Computed values

## C15 V2Ta
DFT-LDA results
bulk modulus: 225 GPa
measured: bulk modulus = 194 GPa (C15, 298 K)

## triclinic C8H8O2Te2 (space group P-1, #2), +1% equibiaxial strain in (001), other strain components zero
HSE06+D3 results
theoretical minimum vertical band gap: 1.334 eV

## cubic Ir3Fe (space group Pm-3m, #221), +0.75% [110] uniaxial strain
r2SCAN meta-GGA results
magnetic moment per atom: 0.00 μB per atom

## tetragonal SnFe6Si (space group P4/mmm, #123), +3.6% [110] uniaxial strain
r2SCAN meta-GGA results
density of electronic states g(E) within roughly 0.2 eV on either side of the Fermi level: 0.740 states/eV per atom
spin polarization near the Fermi level: -50.36 %
maximum atom-resolved spin moment: 2.736 μB

## cubic Ni2SiS4 (space group Fd-3m, #227)
r2SCAN meta-GGA results
theoretical E_gap: 0.00 eV

## orthorhombic Ir4FeCr4 (space group Imm2, #44)
DFT (PBEsol) results
cell volume per atom: 12.5 Å³/atom

## fcc gold, -1.2% [110] uniaxial strain
HSE06 hybrid DFT results
density of electronic states g(E) within roughly 0.2 eV on either side of the Fermi level: 0.230 states/eV per atom
⟨vF⟩: 16.66 10⁵ m/s

## orthorhombic Al2PtBa (space group Cmcm, #63)
HSEsol results
cell volume per atom: 23.8 Å³/atom